## a-HfO2 (6.7 OH/nm²), reaction O-H* + HfCpCl3 → O-Hf(C5H5)Cl2* + HCl (HfCpCl3 = trichloro(cyclopentadienyl)hafnium) at a full inhibitor layer of butanethiol (bound by BuSH + OH* → C4H9S* + H2O; 3.3 per nm²), 1.19 nm² cell
r2SCAN+rVV10 results
remark: not checked against measurements; from a constrained structure, not a true saddle; one patch of a glass that a learned potential made
transition-state energy referenced to the reactants at infinite separation: -0.33 eV
activation energy from the adsorbed state: 0.99 eV
increase in TS energy caused by the inhibitor, relative to the uninhibited surface, each at its best site: 0.88 eV